Simulation summary

Crystal, Space group, Method, Calculated band-gap energy [eV]
trigonal Hf4La3O24RbTa2Te2, P-3, HSE06 hybrid DFT, 4.9
orthorhombic Mg3O7Ti2, Cmc21, HSE06 hybrid DFT, 4.6